Simulation summary

ordered In$_{0.875}$Ga$_{0.125}$As [P2, monoclinic], $\mathrm{Si_{As}}$ (site 4 of 4), 1 out of 16 by HSE06 -> energy of substitution 1.90 eV
Sc5SbTe4 [I4/m], S substituting for Te, 1 in 12 by BEEF-vdW (remark: doubtful: it includes the strain energy of another functional's geometry) -> energy of substitution -1.81 eV
VCuAl [P4/nmm], W substituting for V, 1 in 8 by WC (remark: doubtful: it includes the strain energy of another functional's geometry) -> energy of substitution 0.30 eV
PdCuAl2 [P4/mmm], Co substituting for Cu, 1 in 8 by r²SCAN+rVV10 (remark: doubtful) -> energy of substitution -0.29 eV
platinum bismuth selenide (Pt$_{2}$BiSe$_{3}$) [R-3m, rhombohedral], $\mathrm{Pb_{Bi}}$, 1 out of 4 by r²SCAN+D3(BJ) -> energy of substitution -0.45 eV
Hf2Rh [Fd-3m], Zr substituting for Hf (6-fold site), 1 in 16 by MS-B86bl (remark: doubtful: it includes the strain energy of another functional's geometry) -> energy of substitution 0.12 eV
intermetallic YPd$_{2}$Al [P6$_{3}$/mmc, hexagonal], $\mathrm{Si_{Al}}$, 1 out of 8 by MACE-MPA-0 (machine-learned potential) -> energy of substitution 0.22 eV
SrMg2SnSi [I4mm], Sb substituting for Sn, 1 in 5 by r2SCAN -> energy of substitution -0.40 eV
lithium lanthanum iron oxide (LiLa$_{2}$FeO$_{6}$) [R-3, rhombohedral], $\mathrm{Mo_{Fe}}$, 1 out of 4 by r2SCAN (remark: not the ground state; doubtful) -> energy of substitution -3.13 eV
Pd14ZnAs [Amm2], Cu substituting for Pd (site 1 of 7), 1 in 28 by PET-OMAD-S (machine-learned potential) -> energy of substitution -0.16 eV
intermetallic Ca$_{2}$MgZn$_{4}$Al$_{3}$ [C222, orthorhombic], $\mathrm{Ge_{Al}}$ (5-fold site), 1 out of 9 by HSE06 (remark: doubtful: it includes the strain energy of another functional's geometry) -> energy of substitution -0.56 eV
Ni2GaO4 [I41/amd], Cu substituting for Ni, 1 in 8 by r2SCAN (remark: doubtful) -> energy of substitution 1.14 eV
yttrium scandium indium selenide (Y$_{2}$ScIn$_{3}$Se$_{6}$) [C2/m, monoclinic], $\mathrm{Pb_{In}}$ (site 2 of 2), 1 out of 12 by r2SCAN -> energy of substitution 0.98 eV
BiO2 [Pnna], Ge substituting for Bi (site 1 of 2), 1 in 16 by PET-MAD-S 1.6 (machine-learned potential) -> energy of substitution 0.04 eV
Ag$_{5}$PO$_{4}$Se [P4/nmm, tetragonal], $\mathrm{Sb_{P}}$, 1 out of 4 by LDA (remark: doubtful: it includes the strain energy of another functional's geometry) -> energy of substitution 5.25 eV
tetragonal Pb$_{3}$O$_{4}$, $\mathrm{Se_{O}}$ (site 2 of 2), 1 out of 16 by PBEsol -> energy of substitution 2.09 eV